First-principles data

According to r2SCAN+rVV10, a single Pd adatom on bare monoclinic HfO2(-111) has an adatom–O bond length (shortest) at the most stable site of 2.28 Å, an adatom z coordinate at its ground-state site, with the clean surface's topmost atom at z = 0 of 0.62 Å, a Bader charge q in the most favorable site of 0.06 e and a magnitude of the adatom's Hirshfeld magnetic moment (spin only) at the lowest-energy site of 0.00 Bohr magnetons.

At the r2SCAN+rVV10 level, an isolated Ru adatom on clean anatase TiO2(101) (remark: a lower site may have been missed; it lies within the top layers, so is no ordinary adatom) shows an adatom–O bond length (shortest) at the most stable site of 2.02 Å, an adatom z coordinate at its ground-state site, with the clean surface's topmost atom at z = 0 of -0.10 Å, a Bader charge q in the most favorable site of 0.61 e and a magnitude of the adatom's Hirshfeld magnetic moment (spin only) at the lowest-energy site of 0.00 Bohr magnetons.